Computed values

With PBEsol, we obtain for the (110) face of rocksalt zirconium carbide (8.3 Å thick layer) a surface formation energy of 3.5 J/m^2. Experiment gives ZrC (Fm-3m) a mean surface energy of 0.9 J/m².

Calculations on the (100) face of VTiO4 (space group I-4m2) (7.5 Å thick layer) with PBEsol (remark: doubtful: it includes the strain energy of another functional's geometry) yield a surface formation energy of 0.5 J/m^2.

With optB88-vdW, we obtain for the (010) face of Al3Cu2Ir (space group Cmmm) (18.8 Å thick layer) (remark: doubtful: it includes the strain energy of another functional's geometry) a surface formation energy of 1.3 J/m^2.

Calculations on the (10-10) face of NiRu (space group R-3m) (5.3 Å thick layer) with MACE-MPA-0 (machine-learned potential) yield a surface formation energy of 2.4 J/m^2.

Calculations on the (0001) face of D019 Co3Mo (space group P63/mmc) (8.2 Å thick layer) with LDA (remark: doubtful: it includes the strain energy of another functional's geometry) yield a surface formation energy of 3.4 J/m^2.

With r2SCAN, we obtain for the (11-20) surface of V2MnCoSb2 (space group R3m) (8.3 Å film) (remark: doubtful: it includes the strain energy of another functional's geometry) a surface formation energy of 1.9 J/m^2.

Calculations on the (110) face of CoVSi (space group F-43m) (11.4 Å thick layer) with PET-OMat-S (machine-learned potential) yield a surface formation energy of 2.5 J/m^2.

With PET-OMAD-S (machine-learned potential), we obtain for the (11-20) face of Zn2PI (space group P3m1) (8.1 Å thick layer) a surface formation energy of 0.3 J/m^2.

Calculations on the (110) surface of CoNiAl2 (space group P4/mmm) (8.2 Å film) with SevenNet-l3i5 (machine-learned potential) yield a surface formation energy of 1.6 J/m^2.

Calculations on the (11-20) surface of Cs2O (space group R-3m) (10.6 Å film) with PBE yield a surface formation energy of 0.2 J/m^2.

With PBE, we obtain for the (100) face of AlGa4Sb5 (space group Imm2) (8.8 Å thick layer) a surface formation energy of 0.5 J/m^2.

With PBE, we obtain for the (110) surface of Hf4ZrC5 (space group C2/m) (6.2 Å film) (remark: doubtful: it includes the strain energy of another functional's geometry) a surface formation energy of 3.6 J/m^2.

With PBEsol, we obtain for the (110) surface of TaTiRu2 (space group P4/mmm) (6.5 Å film) a surface formation energy of 2.6 J/m^2.

Calculations on the (110) face of ZnAgMg2 (space group Fm-3m) (7.0 Å thick layer) with PBE yield a surface formation energy of 0.7 J/m^2.

Calculations on the (010) surface of SiC (space group Cm) (4.3 Å film) with non-SCC DFTB (tight binding) yield a surface formation energy of 1.1 J/m^2. In experiments on SiC (hexagonal, P63mc), the mean surface energy is 3 J/m².

With optB88-vdW, we obtain for the (11-20) face of TiZrHfN3 (space group P3m1) (4.7 Å thick layer) (remark: doubtful: it includes the strain energy of another functional's geometry) a surface formation energy of 3.0 J/m^2.

With PBE, we obtain for the (11-20) surface of HfMoFe2Sb2 (space group R3m) (4.2 Å film) (remark: doubtful: it includes the strain energy of another functional's geometry) a surface formation energy of 1.7 J/m^2.

With MEAM (force field), we obtain for the (001) face of Ni5Pd (space group P2/m) (6.1 Å thick layer) a surface formation energy of 1.6 J/m^2.

Calculations on the (100) surface of GeSe2 (space group Fdd2) (12.7 Å film) with PBEsol (remark: doubtful: it includes the strain energy of another functional's geometry) yield a surface formation energy of 0.3 J/m^2.

Calculations on the (100) face of Cu3Ag2Ni (space group C2/m) (15.9 Å thick layer) with PBEsol yield a surface formation energy of 1.5 J/m^2.

Calculations on the (11-20) face of AlScN2 (space group R-3m) (9.1 Å thick layer) with PBEsol yield a surface formation energy of 2.8 J/m^2.

With r2SCAN, we obtain for the (0001) surface of Al2Cu (space group P-3m1) (18.7 Å film) (remark: doubtful: it includes the strain energy of another functional's geometry) a surface formation energy of 1.3 J/m^2.

Calculations on the (100) face of AlPtLa2Si2 (space group Imm2) (6.4 Å thick layer) with PBE yield a surface formation energy of 1.3 J/m^2.

With PBEsol, we obtain for the (010) face of SnGe3Te4 (space group Cm) (6.3 Å thick layer) a surface formation energy of 0.4 J/m^2.